First-principles data

O-vacancy–F complex near the SiO2/Si0.75Ge0.25(001) interface (Si0.75Ge0.25 strained to Si), 0.3 Å deep in Si0.75Ge0.25, measured from interface 1 by r2SCAN (remark: one site in one model; a metastable level in HSE06; the same calculation in HSE06 missed its lab check) → Et − Ev (+1/0), Si0.75Ge0.25 0.45 eV, Et − Ev (0/-1), Si0.75Ge0.25 0.36 eV